DFT results

## CrV2O6 (space group P4_2nm)
r2SCAN+U results
ρ: 4.73 g/cm3
energy relative to competing phases: 40 meV per atom

## CuIr3SiS7 (space group P6_3)
DFT (r2SCAN) results
ρ: 7.43 g/cm3
energy relative to competing phases: 249 meV per atom
cohesive energy: 4.53 eV/atom
Fermi-level density of states: 0.08 per eV per atom

## Ba2Ca3Sb3As (space group P63/mcm)
DFT (r2SCAN) results
ρ: 4.41 g/cm3
cohesive energy: 3.47 eV/atom
Fermi-level density of states: 0.54 per eV per atom

## Ba2B7O8N3 (space group C2)
PBEsol, fully quasi-harmonic results
average linear CTE at room temperature from full quasi-harmonic PBEsol calculations: 9.6 ppm/K

## Ca3SnTe4 (space group R-3m)
hybrid DFT (HSE06) results
calculated band gap: 1.92 eV

## Cs3NiO2(TeO3) (space group P-1)
DFT (r2SCAN) results
volume: 25.3 Å³ per atom

## La2MgCo6 (space group I4_1/amd)
DFT-PBE results
formation energy per atom: -0.02 eV/atom

## Ba8Mn2O9 (space group P-3m1)
DFT (r2SCAN) results
formation energy per atom: -2.47 eV/atom

## Ra3AsI3 (space group I4132)
r2SCAN+rVV10 results
ρ: 5.42 g/cm3
energy relative to competing phases: 46 meV per atom
cohesive energy: 3.54 eV/atom

## MgGaSbTe (space group Pmm2)
r2SCAN+rVV10 results
net spin moment: 0.00 μB per atom

## N2S3O2 (space group C2/c)
r2SCAN+D4 results
ρ: 2.16 g/cm3
energy relative to competing phases: 313 meV per atom

## MnCrMoO6 (space group P42nm)
r2SCAN+U results
volume: 10.2 Å³ per atom

## ZrMn4P2 (space group P4_2/mnm)
DFT (r2SCAN) results
net spin moment: 0.00 μB per atom

## GdFeF6 (space group Fm-3m)
DFT-PBE results
net spin moment: 0.25 μB per atom

## NaTl3 (space group Fm-3m)
DFT (r2SCAN) results
ρ: 9.34 g/cm3
cohesive energy: 1.91 eV/atom
Fermi-level density of states: 0.412 per eV per atom

## H2IClO5 (space group Cm)
r2SCAN+D4 results
formation energy per atom: -0.25 eV/atom

## palladium(II) chloride (PdCl2) (space group Imma)
hybrid DFT (HSE06) results
calculated minimum vertical gap between the valence and conduction bands: 2.57 eV

## Cs2BaEuCl6 (space group Cmc21)
DFT-PBE results
calculated band gap: 0.73 eV

## Eu2H2O (space group P-3m1)
DFT (r2SCAN) results
ρ: 7.27 g/cm3
energy relative to competing phases: 40 meV per atom
cohesive energy: 3.96 eV/atom
Fermi-level density of states: 0.51 per eV per atom

## barium zincate (BaZnO2) (space group P4/mmm)
DFT (r2SCAN) results
ρ: 6.18 g/cm3
energy relative to competing phases: 227 meV per atom
cohesive energy: 4.33 eV/atom

## CrWCl6 (space group P312)
r2SCAN+U results
ρ: 3.67 g/cm3
energy relative to competing phases: 3 meV per atom

## BaPd5Pb3 (space group Cmcm), non-spin-polarized
DFT (r2SCAN) results
ρ: 10.37 g/cm3
cohesive energy: 3.87 eV/atom
Fermi-level density of states: 0.44 per eV per atom

## CsH (space group Ibam)
DFT (r2SCAN) results
formation energy per atom: -0.21 eV/atom
experiment: CsH (rock-salt, Fm-3m): formation enthalpy -54.2 kJ/mol (298 K)

## ThMnPO (space group P4/nmm)
PET-OMat, harmonic (on a structure that the potential relaxed and DFT didn't) results
frequency of the softest zone-centre optic mode with a machine-learning interatomic potential (negative when imaginary): 89 1/cm
MLIP highest zone-center phonon frequency without the non-analytical correction: 480 1/cm
minimum phonon frequency over cell-doubling q-points with a machine-learned interatomic potential (negative values denote imaginary frequencies): 46 1/cm
largest imaginary phonon frequency from a machine-learning potential (given as negative, 0 if none): 0 1/cm
maximum phonon frequency (machine-learning potential): 532 1/cm
MLIP-predicted mean phonon wavenumber: 252 1/cm